r2SCAN meta-GGA gives Ni5As4 (C2/m) a plasma frequency of 3.93 eV, an RMS Fermi velocity of 3.97 ×10⁵ m/s, a ρλ of 13.6 ×10⁻¹⁶ Ω m², a smallest intraband plasma frequency of 3.22 eV, a largest intraband plasma frequency of 4.56 eV and a ρλ product along the best axis of 10.6 ×10⁻¹⁶ Ω m².
r2SCAN meta-GGA predicts that orthorhombic YPt$_{5}$Ge$_{2}$ (Immm) has an elastic stiffness constant C$_{44}$ of 48.8 GPa, an elastic stiffness constant C$_{55}$ of 69.0 GPa and an elastic stiffness constant C$_{66}$ of 46.8 GPa.
r2SCAN meta-GGA gives monoclinic LaYO$_{3}$ (C2) a rate of change of the band gap with pressure of 6.0 meV/GPa, a computed derivative of the band gap with respect to ln V of -0.77 eV, a computed direct-gap volume deformation potential a$_{V}$ of -1.88 eV and a bulk modulus of 130 GPa.
r2SCAN meta-GGA predicts that rhombohedral Ba$_{6}$PtAu$_{2}$Zn (R3) has an elastic stiffness constant C$_{11}$ of 27.8 GPa, an elastic stiffness constant C$_{12}$ of 12.8 GPa, an elastic stiffness constant C$_{13}$ of 15.5 GPa, an elastic stiffness constant C$_{33}$ of 30.3 GPa, an elastic stiffness constant C$_{44}$ of 10.8 GPa and an elastic stiffness constant C$_{14}$ of -1.5 GPa.
r2SCAN+rVV10 predicts that monoclinic Tl$_{3}$AsCl$_{6}$ (P2$_{1}$/c) has a principal EFG component V$_{zz}$ at the As site of -0.81 ×10²¹ V/m², an EFG asymmetry parameter η at the As site of 0.28, an As quadrupolar coupling constant C$_{Q}$ (absolute value) of 6.06 MHz and a highest NQR transition frequency for As of 3.07 MHz.
r2SCAN meta-GGA predicts that orthorhombic NiPd$_{3}$P$_{2}$ (Ibam) has a hyperbolic window width of 0.00 eV and an interband ε$_{2}$ averaged over 800–2500 nm of 30.
HSE06 hybrid DFT predicts that orthorhombic LiSr$_{2}$AlSi$_{2}$ (Ibam) has a computed band-gap energy of 0.00 eV.
r2SCAN meta-GGA gives Sb-121 Mossbauer data on monoclinic Sc$_{4}$GeSbSe$_{2}$ (P2/m) an isomer shift at Sb nuclei (InSb standard) of 1.44 mm/s, a nuclear quadrupole coupling constant of antimony of 0.51 mm/s, a principal EFG component V$_{zz}$ at the Sb site of -1.17 ×10²¹ V/m² and an EFG asymmetry parameter η at the Sb site of 0.63.
r2SCAN+rVV10 predicts that monoclinic Ca$_{5}$Ag$_{2}$N$_{2}$ (C2/m) has a resistivity–mean free path product along the worst axis of 59.4 ×10⁻¹⁶ Ω m².
r2SCAN meta-GGA gives orthorhombic Sc$_{2}$Zn$_{3}$Al$_{3}$ (Pmmm) a Sc 3d PDOS per atom integrated over occupied states of 2.3, a normalized first moment of the occupied Sc 3d projected density of states about E$_{F}$ of -1.59 eV, a Zn 3d PDOS per atom integrated over occupied states of 9.9, a normalized first moment of the occupied Zn 3d projected density of states about E$_{F}$ of -7.25 eV, an Al 3p PDOS per atom integrated over occupied states of 2.6 and a normalized first moment of the occupied Al 3p projected density of states about E$_{F}$ of -2.99 eV.
r2SCAN meta-GGA gives hexagonal Gd2O3 (P-3m1) an average spin moment m$_{s}$ per Gd site including the moments it induces of 7 μ_B.
r2SCAN meta-GGA gives tetragonal Rh$_{2}$CrSi (I4/mmm) a real part of the dielectric constant at a wavelength of 633 nm of 17 and an imaginary permittivity ε″ at 633 nm of 38.